Computed values

Q: What does r2SCAN give for a neutral Zn vacancy (next to 4 Ir and 8 Zn) in IrAu2Zn5 in C2/m (32-atom cell, from the pure elements) (remark: doubtful)?
A: The formation energy is -0.07 eV.

Q: What does HSEsol give for Y2InP in R-3m, rhombohedral?
A: The density of states within about 0.4 eV of the Fermi level is 0.378 states/eV per atom.

Task: estimate the HSE06 result for Fe substituting for Mo in TiWMo2Si8 in P4/mmm (1 in 8).
Answer: density of states within about 0.4 eV of the Fermi level 0.150 states/eV per atom

Task: estimate the HSE06 result for a Si_Al center in H-phase Ti2AlN (12.5% Si).
Answer: density of states within about 0.4 eV of the Fermi level 0.330 states/eV per atom

Q: What does HSE06 give for a Ge_P center (site 2 of 3) in GaAl5P6 in P31m, trigonal (1 in 18)?
A: The theoretical widest gap near the Fermi level is 2.040 eV and the theoretical gap between filled and empty levels is 0.000 eV.

Q: What does PBEsol give for CuSiF6 in P-1, triclinic?
A: The volume is 11.2 Å³/atom.

Q: What does PBEsol give for CrRh2Sb in I4/mmm, tetragonal?
A: The density of states within about 0.4 eV of the Fermi level is 0.614 states/eV per atom and the largest spin moment on one atom is 2.968 μB.

Q: What does rVV10 give for a P_O center (3-fold site) in orthorhombic CuGeO3 (1 in 24) (remark: not the ground state; doubtful)?
A: The substitution energy is 3.32 eV.

Q: What does HSE06 give for a thin film exposing the (001) face of GeTe2 (about 12 Å thick, with Se for the outermost Te)?
A: The electron affinity is 4.75 eV.

Q: What does PBEsol give for HgSb2S2Cl2 in C2/m?
A: The hole mass (harmonic mean over directions) is 0.339 m_e, the shear modulus (Hill average) is 8.49 GPa, the Young's modulus (Hill average) is 22.04 GPa, the highest zone-centre vibration of the computed cell is 294.7 cm⁻¹, the Poisson's ratio (Hill average) is 0.298 and the longitudinal speed of sound in a polycrystal is 2.378 km/s.

Task: estimate the r2SCAN result for a thin film exposing the (010) face of Mn2GeO4 (about 14 Å thick, with Co for the outermost Mn).
Answer: magnetic moment 1.24 μB/atom

Q: What does LDA give for a Ti_Hf center in CaHfIr in P4/nmm, tetragonal (1 in 8)?
A: The density of states within about 0.4 eV of the Fermi level is 0.895 states/eV per atom.

Q: What does r2SCAN give for TaV2N3 in R32, rhombohedral?
A: The bulk modulus is 351 GPa.

Q: What does r2SCAN give for a (100)-oriented Ir8Pt surface in I4/mmm, tetragonal (12.2 Å film)?
A: The mean distance to the nearest neighbour is 2.636 Å, the distance between the film's outermost nuclei is 10.63 Å and the shortest distance between two atoms is 2.582 Å.

Q: What does PBEsol give for a neutral Pt vacancy (8-fold site) in Pt3NiAl4 in P4/mmm (32-atom cell)?
A: The density of states within about 0.4 eV of the Fermi level is 0.379 states/eV per atom.

Q: What does r2SCAN give for YPd2Si in P6_3/mmc, hexagonal?
A: The volume is 18.0 Å³/atom.

Q: What does r2SCAN give for the (100) surface of Rb2NiBr5 in I4mm (14.9 Å film)?
A: The surface energy is 0.14 J/m2.

Task: estimate the r2SCAN result for a Pt_Pd center (next to 2 Ge and 9 Pd) in Pd5Ge in C2/m, monoclinic (1 in 30).
Answer: density of states within about 0.4 eV of the Fermi level 0.662 states/eV per atom

Task: estimate the PBEsol result for Y3GaSe2 in Immm.
Answer: formation energy -1.50 eV/atom

Task: estimate the PBEsol result for KGeF3 in P21/m.
Answer: volume 18.2 Å³/atom

Q: What does r2SCAN+SOC give for an As_Si center (site 3 of 4) in Ge5Si2 in Cm, monoclinic (1 in 12) (remark: doubtful: it includes the strain energy of another functional's geometry)?
A: The substitution energy is 0.62 eV.

Task: estimate the PBEsol result for a Pb_Mg center (site 4 of 4) in Ca3Mg7Ag4 in C2/m, monoclinic (1 in 21).
Answer: substitution energy -0.30 eV

Task: estimate the LDA result for Mg2GeSiO6 in P21/c.
Answer: electron effective mass 0.48 m_e

Q: What does WC give for MgCd3B8 in P6/mmm?
A: The density of states within about 0.4 eV of the Fermi level is 0.224 states/eV per atom.

Q: What does PBEsol give for a (110)-oriented Sc2PtPd surface in Fm-3m, cubic (9.2 Å film) (remark: doubtful)?
A: The density of states within about 0.2 eV of the Fermi level is 0.595 states/eV per atom.

Q: What does PBEsol give for the (11-20) surface of Ca2Cu2PAs in P-6m2 (4.1 Å film)?
A: The surface energy is 1.13 J/m2.

Task: estimate the HISS result for a (10-10)-oriented Ni5Al surface in P-62m, hexagonal (7.4 Å film).
Answer: magnetic moment 0.70 μB/atom

Q: What does PBEsol give for a (100)-oriented Rh2O3(II)-type Fe2O3 surface (13.8 Å film) (remark: doubtful)?
A: The work function is 4.61 eV.
Measurements on Fe2O3 (R-3c) find a work function of 5.4 eV.

Task: estimate the LDA result for a Fe_Rh center in ZrRhP in Pnma, orthorhombic (1 in 8).
Answer: density of states within about 0.4 eV of the Fermi level 0.392 states/eV per atom

Task: estimate the rev-vdW-DF2 result for TaMo3S7Te in P3m1, trigonal.
Answer: density of states within about 0.4 eV of the Fermi level 0.248 states/eV per atom

Q: What does PBEsol give for MoRu6 in C2/m, monoclinic?
A: The density of states within about 0.2 eV of the Fermi level is 1.059 states/eV per atom.

Task: estimate the rMGGAC result for a two-dimensional structure of Bi2Se2Te (remark: doubtful).
Answer: electron affinity 4.23 eV